Relaxed structures from a DFT study of N on O's site near the interface of Al2O3 on Al0.25Ga0.75N(0001)

They can include metastable forms and reference structures, such as a clean host or a free molecule. Learned potentials proposed many of the starting structures, and made any amorphous part.

A periodic cell (Al71Ga56H4N76O78, charge +1, net moment 2 μB), relaxed in HSE06:
285
Lattice="11.4785 0 0 -0.4415 11.47 0 -0.3357 -0.4538 23.5157" pbc="T T T"
N 3.507 0.897 0.022
N 5.593 3.186 0.044
N 2.55 3.989 0.101
N 10.974 4.79 0.148
N 7.874 5.498 0.087
N 0.813 10.086 0.08
N 0.372 1.681 0.215
N 8.752 2.401 0.182
N 4.721 6.295 0.209
N 6.933 8.599 0.19
N 6.55 0.17 0.326
N 1.75 7.08 0.288
N 10.058 7.843 0.334
N 3.962 9.338 0.256
N 9.127 10.924 0.328
Al 5.192 1.46 0.744
Ga 2.19 2.182 0.742
Ga 7.379 3.725 0.712
Ga 10.499 3.003 0.787
Ga 4.33 4.475 0.776
Ga 1.249 5.255 0.818
Ga 9.593 6.006 0.836
Ga 6.554 6.769 0.787
Ga 2.577 10.623 0.772
Ga 10.965 11.338 0.821
Al 8.299 0.717 0.897
Al 3.5 7.581 0.856
Ga 0.369 8.348 0.872
Ga 8.679 9.095 0.905
Al 5.679 9.841 0.87
N 5.177 1.401 2.676
N 2.16 2.174 2.707
N 10.525 2.973 2.728
N 7.403 3.73 2.697
N 4.321 4.493 2.727
N 6.529 6.802 2.739
N 3.405 7.566 2.739
N 2.558 10.675 2.725
N 8.248 0.685 2.77
N 1.252 5.304 2.764
N 9.621 6.017 2.78
N 0.401 8.309 2.805
N 8.731 9.093 2.819
N 5.666 9.895 2.753
N 10.954 11.373 2.759
Al 6.508 0.186 3.346
Al 3.449 0.936 3.345
Ga 5.643 3.199 3.33
Ga 0.372 1.698 3.368
Ga 8.74 2.478 3.366
Ga 2.557 3.979 3.358
Ga 10.96 4.751 3.395
Ga 7.837 5.509 3.368
Ga 4.758 6.289 3.358
Al 1.691 7.048 3.385
Ga 10.074 7.812 3.394
Ga 6.958 8.583 3.411
Ga 3.875 9.37 3.355
Ga 0.816 10.119 3.405
Ga 9.169 10.891 3.402
N 6.521 0.184 5.244
N 3.406 0.903 5.258
N 0.316 1.726 5.321
N 8.782 2.482 5.32
N 5.644 3.22 5.283
N 2.546 3.981 5.305
N 10.93 4.712 5.349
N 7.811 5.55 5.317
N 4.795 6.319 5.313
N 1.668 7.039 5.281
N 10.037 7.844 5.34
N 3.841 9.391 5.302
N 0.829 10.131 5.347
N 6.989 8.566 5.359
N 9.174 10.843 5.351
Ga 8.285 0.685 5.925
Ga 5.177 1.435 5.903
Al 10.504 2.963 5.95
Ga 7.413 3.74 5.922
Ga 4.321 4.513 5.897
Ga 9.605 6.032 5.924
Al 6.529 6.811 5.914
Ga 3.431 7.587 5.922
Ga 0.35 8.332 5.94
Al 8.735 9.089 5.934
Ga 5.632 9.873 5.916
Al 2.554 10.636 5.926
Ga -0.087 -0.078 5.964
Ga 2.099 2.197 5.951
Ga 1.225 5.26 5.956
N 4.265 4.504 7.836
N 6.526 6.813 7.802
N 8.749 9.104 7.828
N 2.567 10.614 7.825
N -0.057 -0.045 7.919
N 8.28 0.712 7.881
N 5.158 1.455 7.853
N 2.057 2.235 7.928
N 10.492 2.911 7.86
N 7.429 3.709 7.872
N 1.247 5.235 7.931
N 9.613 6.021 7.864
N 3.431 7.629 7.876
N 0.347 8.324 7.888
N 5.581 9.883 7.863
Ga 5.619 3.245 8.443
Ga 4.753 6.303 8.422
Ga 6.956 8.624 8.434
Ga 6.496 0.199 8.497
Ga 3.396 0.927 8.504
Al 0.325 1.696 8.535
Al 8.738 2.456 8.453
Al 2.567 3.981 8.479
Ga 10.9 4.727 8.498
Ga 7.836 5.531 8.466
Ga 1.675 7.062 8.509
Ga 10.056 7.801 8.503
Al 3.853 9.386 8.472
Ga 0.811 10.103 8.533
Ga 9.192 10.893 8.488
N 8.753 2.479 10.336
N 4.757 6.282 10.348
N 5.586 3.283 10.383
N 2.636 3.994 10.392
N 7.8 5.547 10.415
N 6.929 8.704 10.37
N 3.846 9.424 10.374
N 9.21 10.891 10.43
N 6.451 0.213 10.459
N 3.367 0.899 10.474
N 0.292 1.692 10.489
N 10.859 4.709 10.467
N 1.682 7.039 10.486
N 10.057 7.771 10.452
N 0.853 10.057 10.498
Ga 7.387 3.729 10.913
Ga 1.214 5.213 10.88
Ga 8.274 0.691 11.041
Ga 5.12 1.522 11.025
Ga 2.082 2.234 11.032
Al 10.434 2.941 11.014
Al 4.363 4.568 11.001
Ga 6.495 6.875 10.952
Ga 3.484 7.606 10.969
Ga 8.739 9.118 10.98
Al 5.589 9.916 10.98
Ga 0.332 8.274 11.144
Al 2.549 10.618 11.115
Ga -0.068 -0.179 11.162
Ga 9.525 6.024 11.165
H 8.316 0.694 12.575
O 1.094 5 12.716
O 6.577 7.351 12.722
O 5.333 9.911 12.726
O 10.374 2.991 12.843
O 7.301 3.399 12.751
O 4.675 4.748 12.79
O 3.852 7.493 12.778
O 9.043 8.98 12.806
O 4.733 2.02 12.853
O 2.59 10.843 12.929
O 1.89 2.422 12.958
O 8.975 6.138 13.002
O -0.246 10.696 12.96
O 0.225 7.902 13.053
Al 8.132 7.676 13.542
Al 5.663 3.388 13.642
Al 0.519 3.51 13.56
Al 8.722 2.888 13.736
Al 5.309 8.291 13.688
Al 3.963 6.06 13.804
Al 0.813 6.39 13.779
Al 4.171 10.717 13.821
Al 10.543 9.207 13.919
Al 3.32 2.133 13.983
Al 1.097 11.183 14.177
O 8.597 1.294 14.557
O -0.412 5.516 14.655
O 2.384 6.16 14.658
O 5.45 0.423 14.842
Al 9.293 5.745 14.784
O 6.936 8.573 14.752
O 0.313 0.891 14.872
O 4.134 3.446 14.918
O 5.084 6.785 14.917
O 4.236 9.305 14.863
O 9.02 3.983 15.046
O 9.522 7.65 14.989
O 2.982 0.75 15.078
O 6.679 2.93 15.092
O 9.443 10.213 15.089
Al 10.068 0.465 15.155
O 0.725 9.719 15.163
O 0.787 3.45 15.295
Al 6.978 1.103 15.424
O 7.499 5.86 15.564
Al 7.98 9.559 15.826
Al 6.488 7.252 16.004
Al 7.493 4.145 16.189
Al 0.403 2.031 16.298
Al -0.15 4.812 16.313
Al 4.438 0.761 16.4
Al 2.346 6.333 16.43
O 7.244 11.041 16.383
Al 4.013 9.016 16.546
O 10.225 1.359 16.649
Al 4.318 3.798 16.652
O 2.5 8.09 16.715
O 9.724 5.735 16.845
Al 0.978 9.104 16.782
Al 9.606 7.513 16.897
O 6.106 1.343 17.046
O 0.753 6.13 16.955
O 7.955 8.213 16.993
O 5.291 7.941 17.227
O 3.753 2.231 17.332
O 5.916 4.378 17.257
O 3.256 5.094 17.318
O 10.796 8.781 17.312
O 3.922 10.641 17.307
O -0.162 3.412 17.5
N 1.309 1.05 17.7
O 8.503 3.716 17.672
Al 7.16 0.309 17.92
Al 9.619 2.387 17.926
O 1.581 9.747 18.395
O 8.513 1.106 18.637
Al 9.086 5.27 18.554
O 9.719 7.159 18.898
Al 5.075 7.574 18.952
Al 10.258 9.151 19.009
Al 3.542 2.284 19.125
Al 5.955 4.578 19.058
O 5.893 10.721 19.078
Al 1.543 -0.205 19.199
O 2.153 3.491 19.234
Al 2.93 5.208 19.234
O 8.683 10.031 19.224
Al 4.072 10.54 19.202
O -0.62 10.879 19.222
Al 0.284 3.406 19.318
O 4.671 5.901 19.307
O 3.744 8.706 19.284
O 3.33 0.502 19.435
O 10.659 2.012 19.394
O 10.657 4.855 19.436
O 1.694 6.528 19.397
Al 9.859 0.369 19.559
O 4.979 3.191 19.633
O 7.566 5.144 19.594
Al 1.955 8.322 19.558
Al -0.184 6.565 19.693
Al 7.101 9.621 19.726
O 6.495 8.027 19.812
O 0.134 8.402 19.981
O 1.595 -0.38 21.063
O 0.549 3.555 21.198
O 3.086 5.003 21.154
O 3.972 10.531 21.173
O 9.335 0.537 21.291
O 6.762 1.965 21.284
O 3.427 2.182 21.323
O 2.058 8.565 21.369
Al 5.33 2.879 21.531
O 8.965 3.762 21.484
O 5.837 4.703 21.479
Al 7.625 5.06 21.549
O 10.801 6.26 21.455
O 7.236 9.691 21.496
Al 3.185 0.35 21.599
O 8.022 6.854 21.619
O 4.831 7.556 21.601
O 10.026 9.186 21.624
Al 2.246 3.547 21.738
Al 0.476 9.478 21.662
Al 8.377 2.032 21.813
Al 10.607 4.46 21.773
Al 6.631 8.003 21.763
Al 4.484 5.812 21.861
Al 3.681 8.917 21.908
Al 9.634 7.451 22.026
Al 8.757 10.397 22.025
H 0.018 1.205 22.712
H 6.254 -0.298 22.819
H 1.383 6.655 22.785

A periodic cell (Al71Ga56H4N76O78, net moment 1 μB), relaxed in HSE06:
285
Lattice="11.4785 0 0 -0.4415 11.47 0 -0.3357 -0.4538 23.5157" pbc="T T T"
N 3.518 0.898 0.011
N 5.6 3.185 0.056
N 2.562 3.992 0.083
N 10.986 4.78 0.054
N 7.877 5.494 0.089
N 0.817 10.089 0.071
N 0.38 1.676 0.202
N 8.757 2.396 0.176
N 4.733 6.297 0.229
N 6.939 8.591 0.193
N 6.556 0.166 0.327
N 1.759 7.084 0.281
N 10.067 7.838 0.33
N 3.964 9.335 0.258
N 9.131 10.914 0.332
Al 5.198 1.46 0.736
Ga 2.199 2.186 0.716
Ga 10.511 3.014 0.742
Ga 7.385 3.719 0.702
Ga 4.333 4.471 0.77
Ga 1.24 5.248 0.769
Ga 9.62 5.983 0.789
Ga 6.567 6.762 0.791
Ga 2.582 10.63 0.757
Ga 10.971 11.339 0.809
Al 8.306 0.716 0.89
Al 3.504 7.579 0.856
Ga 0.377 8.349 0.857
Ga 8.689 9.084 0.9
Al 5.684 9.837 0.864
N 5.183 1.397 2.676
N 2.166 2.174 2.694
N 10.532 2.974 2.703
N 7.41 3.727 2.696
N 4.325 4.492 2.728
N 1.254 5.303 2.738
N 6.537 6.8 2.745
N 3.41 7.565 2.741
N 2.563 10.675 2.719
N 8.254 0.682 2.768
N 9.633 6.01 2.755
N 0.407 8.309 2.797
N 8.737 9.088 2.818
N 5.671 9.893 2.752
N 10.959 11.373 2.753
Al 6.513 0.185 3.341
Al 3.452 0.936 3.336
Ga 5.649 3.198 3.322
Ga 2.557 3.98 3.34
Ga 3.878 9.371 3.349
Ga 0.377 1.701 3.35
Ga 8.752 2.478 3.351
Ga 10.968 4.748 3.376
Ga 7.851 5.505 3.354
Ga 4.764 6.286 3.352
Al 1.693 7.043 3.37
Ga 10.081 7.803 3.378
Ga 6.964 8.581 3.407
Ga 0.82 10.118 3.396
Ga 9.175 10.888 3.393
N 6.525 0.183 5.242
N 3.409 0.902 5.254
N 0.319 1.726 5.311
N 8.789 2.48 5.313
N 5.649 3.219 5.281
N 2.548 3.981 5.295
N 10.935 4.71 5.339
N 7.819 5.548 5.311
N 4.8 6.318 5.311
N 1.671 7.037 5.272
N 10.042 7.84 5.332
N 3.844 9.392 5.301
N 0.832 10.131 5.343
N 9.179 10.842 5.347
N 6.993 8.567 5.359
Ga 8.291 0.684 5.922
Ga 5.18 1.435 5.9
Ga 2.101 2.198 5.943
Al 10.51 2.962 5.943
Ga 7.42 3.738 5.913
Ga 4.323 4.511 5.889
Ga 1.228 5.257 5.949
Ga 9.612 6.029 5.918
Al 6.536 6.809 5.908
Ga 3.434 7.586 5.914
Ga 0.354 8.331 5.933
Al 8.741 9.088 5.928
Ga 5.636 9.873 5.913
Al 2.556 10.637 5.924
Ga -0.083 -0.077 5.959
N 4.267 4.503 7.832
N 6.532 6.812 7.798
N 8.754 9.104 7.825
N 2.567 10.615 7.825
N -0.055 -0.044 7.919
N 8.284 0.712 7.882
N 5.158 1.454 7.853
N 2.057 2.236 7.923
N 10.497 2.912 7.856
N 7.434 3.707 7.868
N 1.25 5.234 7.927
N 9.619 6.018 7.862
N 3.433 7.63 7.871
N 0.35 8.324 7.885
N 5.584 9.883 7.863
Ga 5.623 3.244 8.439
Ga 4.757 6.303 8.416
Ga 6.961 8.624 8.433
Ga 6.499 0.201 8.499
Ga 3.394 0.929 8.509
Al 0.328 1.697 8.54
Al 8.745 2.457 8.455
Al 2.569 3.978 8.48
Ga 10.906 4.725 8.502
Ga 7.841 5.529 8.463
Ga 1.678 7.061 8.506
Ga 10.059 7.8 8.502
Al 3.855 9.387 8.47
Ga 0.811 10.103 8.537
Ga 9.195 10.893 8.493
N 8.763 2.482 10.339
N 4.761 6.284 10.34
N 5.589 3.283 10.378
N 2.64 3.992 10.393
N 7.804 5.545 10.413
N 6.934 8.707 10.368
N 3.846 9.427 10.371
N 9.211 10.892 10.439
N 6.451 0.217 10.463
N 3.358 0.903 10.48
N 0.292 1.693 10.493
N 10.866 4.707 10.473
N 1.685 7.039 10.483
N 10.058 7.769 10.452
N 0.848 10.056 10.506
Ga 7.39 3.726 10.916
Ga 1.222 5.211 10.891
Ga 8.276 0.696 11.047
Ga 5.112 1.526 11.03
Al 10.442 2.942 11.038
Al 4.367 4.57 10.997
Ga 6.499 6.875 10.952
Ga 3.488 7.607 10.967
Ga 8.743 9.117 10.993
Al 5.59 9.917 10.981
Ga 2.073 2.24 11.063
Ga 0.333 8.269 11.148
Al 2.546 10.619 11.123
Ga -0.067 -0.174 11.18
Ga 9.529 6.02 11.17
H 8.322 0.715 12.583
O 7.298 3.381 12.749
O 1.125 5.005 12.723
O 6.595 7.353 12.718
O 5.337 9.908 12.725
O 4.704 2.038 12.847
O 4.685 4.76 12.778
O 3.865 7.494 12.771
O 9.06 8.974 12.816
O 10.373 2.993 12.864
O 2.589 10.834 12.93
O 1.852 2.436 12.985
O 8.988 6.126 13.003
O -0.249 10.734 12.986
O 0.225 7.898 13.054
Al 5.653 3.389 13.64
Al 0.486 3.567 13.65
Al 8.152 7.663 13.552
Al 8.717 2.864 13.746
Al 5.322 8.287 13.689
Al 3.961 6.062 13.803
Al 0.806 6.388 13.787
Al 4.168 10.713 13.821
Al 10.559 9.215 13.945
Al 3.292 2.156 13.993
Al 1.536 -0.271 14.213
O 8.616 1.281 14.591
O -0.403 5.395 14.602
O 2.381 6.189 14.654
O 6.953 8.563 14.748
O 5.453 0.425 14.822
Al 9.297 5.719 14.796
O 4.119 3.481 14.899
O 5.09 6.787 14.907
O 4.241 9.299 14.86
O 0.345 0.851 15.018
O 8.997 3.964 15.05
O 9.567 7.62 14.991
O 2.995 0.748 15.066
O 6.665 2.919 15.082
O 0.718 9.698 15.15
O 9.444 10.207 15.109
Al 10.087 0.463 15.237
Al 6.976 1.093 15.423
O 0.813 3.397 15.382
O 7.495 5.856 15.529
Al 7.983 9.546 15.838
Al 6.494 7.244 16.003
Al 7.468 4.148 16.179
Al -0.161 4.781 16.324
Al 4.429 0.773 16.389
Al 2.322 6.37 16.426
O 7.212 11.012 16.375
Al 0.433 1.99 16.488
Al 4.012 9.026 16.547
Al 4.286 3.836 16.637
O 10.21 1.323 16.743
O 2.485 8.122 16.727
O 9.712 5.708 16.823
Al 0.967 9.144 16.796
O 0.709 6.167 16.882
Al 9.628 7.488 16.918
O 6.09 1.336 17.03
O 7.965 8.181 16.981
O 5.891 4.406 17.228
O 5.292 7.945 17.218
O 3.748 2.257 17.294
O 3.246 5.147 17.294
O 10.786 8.797 17.319
O 3.918 10.651 17.292
O -0.301 3.457 17.521
O 8.431 3.721 17.677
Al 7.111 0.274 17.906
Al 9.536 2.395 17.959
N 1.203 1.443 18.171
O 1.559 9.818 18.393
O 8.43 1.078 18.638
Al 9.112 5.233 18.576
O 9.741 7.11 18.872
Al 5.071 7.58 18.944
Al 5.96 4.571 19.035
Al 10.265 9.187 19.012
Al 3.531 2.301 19.084
O 5.872 10.685 19.071
Al 1.5 -0.096 19.183
Al 0.416 3.111 19.216
Al 2.938 5.266 19.245
O 8.662 10.007 19.205
Al 4.058 10.545 19.199
O 2.253 3.599 19.262
O 4.68 5.905 19.299
O 3.733 8.712 19.262
O -0.657 10.897 19.266
O 1.693 6.571 19.353
O 3.398 0.519 19.454
O 10.459 2.059 19.468
O 10.664 4.802 19.534
Al 1.937 8.366 19.538
Al 9.8 0.374 19.556
O 5.005 3.177 19.611
O 7.561 5.143 19.598
Al -0.17 6.543 19.689
Al 7.089 9.61 19.73
O 6.491 8.012 19.812
O 0.125 8.414 19.968
O 1.607 -0.358 21.057
O 0.586 3.41 21.155
O 3.066 5.065 21.188
O 3.984 10.517 21.181
O 9.293 0.508 21.298
O 6.743 1.933 21.304
O 3.463 2.201 21.339
O 2.054 8.578 21.356
Al 5.321 2.87 21.509
O 8.934 3.748 21.476
O 5.828 4.697 21.491
Al 7.621 5.05 21.543
O 10.844 6.273 21.454
O 7.23 9.674 21.5
Al 3.207 0.361 21.563
Al 10.629 4.414 21.57
O 8.035 6.846 21.619
O 4.833 7.556 21.608
O 10.025 9.18 21.626
Al 0.478 9.503 21.641
Al 2.262 3.554 21.7
Al 8.368 2.022 21.797
Al 6.636 7.987 21.762
Al 4.488 5.815 21.882
Al 3.677 8.914 21.907
Al 9.656 7.437 22.018
Al 8.75 10.379 22.029
H 0.039 1.205 22.698
H 6.256 -0.298 22.819
H 1.392 6.665 22.778

A periodic cell (Al71Ga56H4N76O78, net moment 1 μB), relaxed in HSE06:
285
Lattice="11.4785 0 0 -0.4415 11.47 0 -0.3357 -0.4538 23.5157" pbc="T T T"
N 3.495 0.885 0.016
N 5.574 3.178 0.043
N 2.529 3.998 0.112
N 10.948 4.792 0.127
N 7.844 5.494 0.074
N 0.802 10.086 0.069
N 0.357 1.681 0.204
N 8.722 2.397 0.158
N 4.713 6.29 0.218
N 6.923 8.594 0.191
N 6.535 0.162 0.324
N 1.735 7.079 0.287
N 10.04 7.842 0.332
N 3.948 9.325 0.263
N 9.116 10.923 0.327
Al 5.174 1.457 0.73
Ga 2.185 2.179 0.719
Ga 7.346 3.718 0.689
Ga 10.475 3.002 0.756
Ga 4.316 4.462 0.767
Ga 1.223 5.251 0.806
Ga 9.569 5.999 0.815
Ga 6.541 6.765 0.785
Ga 2.568 10.623 0.759
Ga 10.958 11.338 0.808
Al 8.282 0.717 0.884
Al 3.486 7.572 0.855
Ga 0.355 8.349 0.857
Ga 8.668 9.095 0.9
Al 5.665 9.835 0.866
N 5.168 1.393 2.674
N 2.15 2.169 2.697
N 10.511 2.968 2.709
N 7.393 3.725 2.689
N 4.311 4.489 2.728
N 6.52 6.798 2.74
N 3.394 7.559 2.74
N 2.548 10.668 2.721
N 8.238 0.681 2.762
N 1.236 5.3 2.76
N 9.608 6.013 2.768
N 0.39 8.306 2.797
N 8.722 9.09 2.817
N 5.657 9.89 2.752
N 10.946 11.37 2.751
Al 6.499 0.183 3.338
Al 3.439 0.931 3.334
Ga 5.634 3.193 3.319
Ga 2.546 3.974 3.344
Ga 3.864 9.366 3.347
Ga 0.363 1.697 3.352
Ga 8.73 2.475 3.353
Ga 10.946 4.745 3.38
Ga 7.827 5.502 3.358
Ga 4.749 6.282 3.351
Al 1.678 7.043 3.376
Ga 10.065 7.806 3.382
Ga 6.95 8.578 3.405
Ga 0.806 10.115 3.396
Ga 9.161 10.889 3.392
N 6.518 0.179 5.239
N 3.401 0.897 5.252
N 0.31 1.722 5.311
N 8.779 2.476 5.312
N 5.641 3.214 5.278
N 2.541 3.976 5.297
N 10.924 4.706 5.34
N 7.808 5.543 5.312
N 4.792 6.314 5.31
N 1.662 7.034 5.275
N 10.032 7.838 5.333
N 3.837 9.386 5.298
N 0.823 10.127 5.342
N 9.17 10.839 5.345
N 6.986 8.562 5.356
Ga 8.283 0.68 5.92
Ga 5.173 1.429 5.896
Ga 2.094 2.192 5.942
Al 10.501 2.957 5.943
Ga 7.411 3.733 5.914
Ga 4.317 4.506 5.888
Ga 1.22 5.253 5.947
Ga 9.601 6.026 5.918
Al 6.527 6.805 5.908
Ga 3.427 7.581 5.913
Ga 0.345 8.327 5.933
Al 8.732 9.085 5.928
Ga 5.629 9.868 5.909
Al 2.549 10.632 5.92
Ga 11.387 -0.081 5.957
N 5.158 1.447 7.848
N 4.268 4.497 7.829
N 6.53 6.808 7.796
N 8.751 9.099 7.824
N 2.566 10.608 7.82
N -0.058 -0.05 7.915
N 8.283 0.706 7.879
N 2.057 2.229 7.92
N 10.496 2.906 7.855
N 7.434 3.702 7.867
N 1.249 5.227 7.924
N 9.616 6.013 7.86
N 3.431 7.623 7.866
N 0.347 8.316 7.882
N 5.583 9.877 7.857
Ga 5.624 3.237 8.436
Ga 4.756 6.298 8.412
Ga 6.959 8.62 8.432
Ga 6.499 0.193 8.495
Ga 3.395 0.922 8.503
Al 0.328 1.69 8.537
Al 8.745 2.45 8.454
Al 2.57 3.972 8.475
Ga 10.904 4.72 8.499
Ga 7.839 5.524 8.463
Ga 1.677 7.055 8.502
Ga 10.057 7.794 8.5
Al 3.856 9.38 8.463
Ga 0.809 10.096 8.528
Ga 9.194 10.887 8.491
N 8.771 2.473 10.337
N 4.766 6.279 10.334
N 5.599 3.273 10.373
N 2.648 3.984 10.386
N 7.808 5.54 10.412
N 10.061 7.762 10.447
N 6.936 8.701 10.367
N 3.853 9.416 10.361
N 9.214 10.885 10.437
N 6.458 0.208 10.455
N 3.367 0.893 10.473
N 0.301 1.684 10.489
N 10.871 4.701 10.469
N 1.691 7.031 10.477
N 0.852 10.046 10.492
Ga 7.4 3.719 10.911
Ga 1.229 5.203 10.884
Ga 8.28 0.688 11.046
Ga 5.123 1.515 11.021
Al 10.452 2.935 11.031
Al 4.379 4.563 10.986
Ga 6.501 6.87 10.953
Ga 3.493 7.6 10.965
Ga 8.746 9.11 10.989
Al 5.592 9.911 10.982
Ga 2.085 2.231 11.053
Ga 0.339 8.26 11.14
Al 2.553 10.604 11.103
Ga -0.06 -0.185 11.171
Ga 9.534 6.015 11.167
H 8.314 0.704 12.584
O 7.329 3.375 12.744
O 1.14 4.993 12.714
O 6.597 7.356 12.717
O 5.329 9.914 12.723
O 4.742 2.017 12.842
O 4.723 4.757 12.758
O 3.876 7.485 12.768
O 9.068 8.964 12.811
O 10.399 2.983 12.857
O 2.59 10.794 12.901
O 1.887 2.43 12.975
O 8.994 6.121 13.001
O 0.237 7.879 13.043
O -0.237 10.708 12.971
Al 8.155 7.658 13.548
Al 5.687 3.381 13.629
Al 0.516 3.548 13.634
Al 8.748 2.863 13.745
Al 5.322 8.3 13.688
Al 3.992 6.048 13.794
Al 0.833 6.375 13.782
Al 4.163 10.739 13.831
Al 10.573 9.193 13.935
Al 3.329 2.149 13.979
Al 1.134 11.151 14.176
O 8.679 1.281 14.593
O -0.381 5.399 14.604
O 2.409 6.165 14.643
O 6.968 8.568 14.747
O 5.541 0.403 14.82
Al 9.321 5.719 14.789
O 4.157 3.499 14.859
O 5.106 6.787 14.907
O 4.247 9.309 14.861
O 3.093 0.683 14.997
O 0.42 0.83 14.987
O 9.028 3.965 15.047
O 9.58 7.617 14.984
O 6.703 2.913 15.078
O 0.744 9.662 15.132
O 9.48 10.201 15.098
Al 10.158 0.454 15.218
Al 7.048 1.086 15.428
O 0.834 3.384 15.366
O 7.518 5.853 15.536
Al 8.016 9.545 15.83
Al 6.512 7.245 16
Al 7.503 4.138 16.184
Al -0.127 4.764 16.317
Al 4.523 0.746 16.366
Al 2.361 6.342 16.417
O 7.286 11.018 16.396
Al 0.535 1.956 16.474
Al 4.032 9.024 16.549
Al 4.347 3.836 16.603
O 10.303 1.311 16.725
O 2.519 8.095 16.716
O 9.74 5.708 16.826
Al 0.99 9.103 16.777
O 0.746 6.147 16.875
Al 9.641 7.485 16.905
O 6.165 1.333 17.033
O 7.984 8.182 16.976
O 3.816 2.239 17.169
O 5.931 4.397 17.234
O 5.313 7.945 17.218
O 3.272 5.105 17.288
O 10.806 8.78 17.307
O 3.959 10.65 17.299
O -0.207 3.429 17.534
O 8.5 3.702 17.665
Al 7.187 0.289 17.925
Al 9.636 2.388 17.932
N 1.52 1.332 17.989
O 1.573 9.767 18.376
O 8.517 1.109 18.641
Al 9.078 5.246 18.555
Al 3.247 2.237 18.86
O 9.727 7.134 18.876
Al 5.075 7.583 18.941
Al 10.271 9.178 18.995
Al 1.529 -0.145 19.144
Al 5.89 4.544 19.052
O 5.918 10.709 19.082
O 8.682 10.018 19.209
Al 4.105 10.559 19.218
O -0.629 10.885 19.236
Al 0.285 3.391 19.326
O 2.109 3.629 19.254
Al 2.937 5.235 19.253
O 4.657 5.922 19.297
O 3.751 8.725 19.272
O 10.619 2.034 19.438
O 1.687 6.56 19.362
O 3.435 0.502 19.488
O 4.785 3.201 19.544
O 10.638 4.849 19.486
Al 1.953 8.352 19.54
Al 9.86 0.383 19.563
O 7.529 5.118 19.575
Al -0.184 6.571 19.7
Al 7.112 9.604 19.728
O 6.494 8.016 19.812
O 0.124 8.414 19.977
O 1.606 -0.373 21.036
O 6.708 2.001 21.227
O 0.532 3.532 21.22
O 3.049 5.051 21.189
O 4.004 10.514 21.208
O 9.291 0.532 21.286
O 3.394 2.199 21.415
Al 5.22 2.858 21.42
O 5.792 4.68 21.432
O 2.056 8.57 21.358
Al 3.202 0.363 21.547
O 8.931 3.759 21.476
Al 7.586 5.042 21.516
O 10.803 6.276 21.462
O 7.236 9.674 21.498
O 8.012 6.838 21.611
O 4.827 7.551 21.609
O 10.016 9.188 21.628
Al 0.477 9.498 21.637
Al 2.232 3.561 21.736
Al 10.584 4.46 21.731
Al 8.322 2.034 21.779
Al 6.623 7.991 21.76
Al 4.471 5.811 21.87
Al 3.675 8.912 21.913
Al 9.621 7.452 22.02
Al 8.748 10.395 22.023
H 0.012 1.207 22.7
H 6.225 -0.315 22.816
H 1.374 6.651 22.784
